Calculated properties

The (101̄1) face of La₇ScTi₈Sb₈O₄₈ (P312) was studied in DFT (r2SCAN), where its surface energy equals 0.95 J/m2.

Within r2SCAN+rVV10, La₄AgO₇ (C2/m) is found to have a shear modulus of 54 GPa and a Young's modulus of 142 GPa.

Within DFT (r2SCAN), HfCrGe (P-62m) is found to have a largest atomic moment of 2.40 μB, a magnetisation of 0.48 T, a size of the spin polarisation at Fermi level of 29 % and a lead of parallel spins over the best other order of 38 meV per magnetic atom.

Ca7Ge3N2 (Cmmm) was studied in DFT (r2SCAN), where its energy of formation equals -0.86 eV/atom.

Within DFT (r2SCAN), the (012) face of FeCo₃B₄ (Pm) (remark: on the FeCoB2 side of (012), O next to Fe, H to B, Co and Fe) is found to have a barrier to splitting adsorbed H2O in r2SCAN of 1.12 eV, a barrier to splitting gaseous H2O in r2SCAN of 0.47 eV and a transition-state energy for splitting H2O in r2SCAN of 0.472 eV.

ScMoO₂ (C2/c) was studied in r2SCAN+U+rVV10, where its bulk modulus equals 145 GPa.

Fe₇Rh (P6̄m2) was studied in DFT (r2SCAN), where its density equals 8.19 g/cm³, its energy above competing phases equals 178 meV/atom, its cohesive energy equals 4.67 eV/atom and its states at Fermi level equals 0.77 per eV per atom.

Within DFT (PBEsol), the (102) face of BaMg₄Si₃ (P4/mmm) is found to have a work function of 3.52 eV.